Computed values

- Pd3Cu [P63/mmc]: SOGGA lowest optical phonon at the zone centre (negative if imaginary) 81.08 cm⁻¹